Formula	System	Functional	Remark	C_Q (e²qQ/h) of ⁷¹Ga [MHz]
low-density a-InGaZnO₄ (ρ = 5.53 g/cm³)	Ga atom (bonded to 5 O; 3.91 Å from the defect) at an O vacancy holding one H (charge -1; as H on metal; the missing O was bonded to 2 In and 1 Ga; nearest metals In at 1.4 Å, In at 2.1 Å, Ga at 2.7 Å, Ga at 3.2 Å and Zn at 3.2 Å)	LAK on r2SCAN geometries	such values missed their lab check; a learned potential made the glass; it may ionize in a larger cell; metals trap two of the electrons, and in HSE06 such forms are almost never as stable as charge +1; the sign means little, as η is near 1	21.0